Compound; Space group; System; Functional; Remark; ²⁷Al isotropic hyperfine coupling constant [MHz]; ²⁷Al dipolar hyperfine coupling b (A∥ = a_iso + 2b) [MHz]
wurtzite AlN; -; Al-site Hf paired with Al-site Li, charge +1, spin 1, about Cs symmetry, nucleus: Al with 4 N at 1.87 to 1.89 Å, 1.89 Å from the atom with the most spin, mean of 2 alike, the higher in isotropic coupling's size of 2 such; DD-PBE0 on HSE06 geometries; the isotropic part lacks core polarization; -14.2; 0.57
alpha-Al2O3; R-3c; interstitial Ir, charge -2, spin 1/2, about C1 symmetry, nucleus: Al with 4 O at 1.76 to 1.90 Å and 1 Ir at 2.25 Å, 2.25 Å from the atom with the most spin; r²SCAN on HSE06 geometries; "a lower, rearranged state exists; the isotropic part lacks core polarization"; -2.49; 1.39